Computed values

Q: What does DFT (PBEsol) give for CaLaAu4 [Imm2]?
A: The ΔEf is -0.74 eV per atom.

Q: What does optPBE-vdW give for SrCu₂Se₂ [I4/mmm]?
A: The ΔEf is -0.85 eV per atom.

Task: estimate the SevenNet-l3i5 (machine-learned potential) result for GaScSeTe₂ [R3̄m] (remark: doubtful: it includes the strain energy of another functional's geometry).
Answer: ΔEf -0.79 eV per atom

Q: What does rSCAN give for NaLiHfF6 [P312] (remark: doubtful: it includes the strain energy of another functional's geometry)?
A: The ΔEf is -3.67 eV per atom.

Q: What does DFT (PBEsol) give for zinc tantalate (ZnTa₂O₆) [C2]?
A: The ΔEf is -2.53 eV per atom.

Task: estimate the vdW-DF3-opt1 result for Cs2ZnGeCl6 [Fm-3m].
Answer: ΔEf -1.62 eV per atom

Task: estimate the r2SCAN+D3(BJ)-ATM result for MgCdZn₂Se₃S [Cm].
Answer: ΔEf -1.00 eV per atom

Q: What does DFT (r2SCAN) give for BaCdCu₂Zn [I4̄m2]?
A: The ΔEf is -0.06 eV per atom.